{"formula": "GaN", "sg": "P63mc", "case": "wurtzite structure, under a constant hydrostatic tension of 2 GPa, in shear on (0001) along [1-100], other stresses relaxed, stress and strain counted from the hydrostatic state", "xc": "DFT-r2SCAN", "smallest gallium–nitrogen separation at maximum stress between atoms that were neighbours at zero strain [angstrom]": 1.9, "d_max(Ga–N) at peak stress over pairs that are neighbors at zero strain [angstrom]": 2.10}
{"formula": "gaseous Ga(triaz)", "case": "triaz: 1,3-diisopropyltriazenido", "xc": "PBE0-D3(BJ)", "shortest Ga–N bond distance between the central atom and a ligand [angstrom]": 2.150, "longest Ga-N bond length, centre to ligand [angstrom]": 2.157, "IAO charge on the central Ga [e]": 0.26, "QTAIM charge on the central Ga [e]": 0.66}
{"formula": "gaseous [Ga(NCO)3]2", "xc": "PBE0-D3(BJ)", "shortest Ga–N bond distance between the central atom and a ligand [angstrom]": 1.808, "longest Ga-N bond length, centre to ligand [angstrom]": 1.987, "IAO charge on the central Ga [e]": 1.17, "QTAIM charge on the central Ga [e]": 1.89, "separation of the two central atoms [angstrom]": 2.979}